Calculated properties

* bare Si(001)-2×1, band of the As-H stretch of AsH2 bonded to Si (the higher in wavenumber of 2 such; one mode per cell) at the reacting site after the step AsH3(g) → AsH2* + H* (at neighbouring atoms of two dimers in one row (bare Si and bare Ge)), supercell cross-section 2.4 nm²: GGA-PBEsol (remark: not checked against measurements; the product may have lower forms) IR intensity per cell with the field normal to the surface 2.4 km/mol
* amorphous SiO2 with 4.1 OH/nm², band of the Si-O stretch of OH bonded to Si (mixed with the motion of the slab's own bonds; the higher in wavenumber of 2 such; one mode per cell) at the reacting site before the step O-H* + SiCl4 → O-SiCl3* + HCl, supercell cross-section 1.5 nm²: GGA-PBEsol (remark: not checked against measurements; one small patch, and a learned potential made the glass; rough, from few k-points) infrared band strength per cell, summed over the two in-plane axes 29 km/mol
* otherwise H-covered 3C-SiC(001)-2×1, band of the Si-H stretch of SiH bonded to two C and Si (one mode per cell) at the reacting site after the step C2H2(g) → C2H2* (at the two atoms of one dimer (bare Si and bare Si)), supercell cross-section 1.5 nm²: r2SCAN+rVV10 (remark: not checked against measurements; the product may have lower forms) IR intensity per cell with the field normal to the surface 12 km/mol
* Ru(0001) with no preadsorbed species, band of the rock of NH2 bonded to two Ru (one mode per cell) at the reacting site after the step NH3 → NH2* + H* (NH3 dissociates at a bond to H), supercell cross-section 1.0 nm²: r2SCAN+rVV10 (remark: not checked against measurements; the product may have lower forms) IR intensity per cell with the field normal to the surface 0.0 km/mol
* amorphous HfO2 with 6.7 OH/nm², band of the bend of OH bonded to Hf (mixed with the bend of OH bonded to two Hf; the lower in wavenumber of 2 such; one mode per cell), supercell cross-section 1.2 nm²: r2SCAN+rVV10 (remark: not checked against measurements; one small patch, and a learned potential made the glass) IR intensity per cell with the field normal to the surface 9.6 km/mol
* β-Si3N4(0001) with NH2 and NH coverages of 6.0 and 6.0 nm⁻², band of the antisymmetric deformation of CH3 bonded to Si (4 modes per cell) at the reacting site after the step N-H* + SiMe3Cl → N-SiMe2Cl* + CH4, supercell cross-section 1.5 nm²: r2SCAN+rVV10 (remark: not checked against measurements; the product may have lower forms) IR intensity per cell with the field normal to the surface 6.7 km/mol
* hydroxylated MgO(111), with 13.1 bridging OH per nm², band of the symmetric C-H stretch of CH3 bonded to Si (3 modes per cell) at the reacting site after the step O-H* + SiMe3(NMe2) → O-SiMe3* + HNMe2, supercell cross-section 0.9 nm²: GGA-PBEsol (remark: not checked against measurements; the product may have lower forms) IR intensity per cell with the field normal to the surface 2.1 km/mol
* clean Si0.5Ge0.5(001)-2×1, band of the bend of SiH bonded to two Ge and Si (2 modes per cell) at the reacting site after the step SiH4(g) → SiH3* + H* (at the two atoms of one dimer (bare Si and bare Si)), 2.5 nm² cell: rev-vdW-DF2 (remark: not checked against measurements; the product may have lower forms) IR intensity per cell with the field normal to the surface 0.3 km/mol
* hydroxylated α-Al2O3(0001) (15.3 bridging OH/nm²), band of the bend of CH bonded to two C and Hf (mixed with the C-C stretch of CH bonded to two C and Hf; the 4th highest in wavenumber of 8 such; 3 modes per cell) at the reacting site after the step O-H* + Hf(MeCp)2Me(OMe) → O-Hf(MeCp)2(OMe)* + CH4, supercell cross-section 1.4 nm²: r2SCAN+rVV10 (remark: not checked against measurements; the product may have lower forms) IR intensity per cell with the field normal to the surface 4.3 km/mol
* hydroxyl-terminated bixbyite In2O3(111) with 3.4 bridging OH groups per square nanometer, band of the bend of OH bonded to three In (the higher in wavenumber of 2 such; 3 modes per cell), supercell cross-section 1.8 nm²: r2SCAN+rVV10 (remark: not checked against measurements) IR intensity per cell with the field normal to the surface 0.3 km/mol
* p(2×2) buckled-dimer reconstruction of clean Ge(100), band of the Hf-Cl stretch of Cl bonded to Ge and Hf (one mode per cell) at the reacting site after the step HfCl4 → HfCl3* + Cl*, supercell cross-section 1.3 nm²: rev-vdW-DF2 (remark: not checked against measurements; the product may have lower forms) IR intensity per cell with the field normal to the surface 0.4 km/mol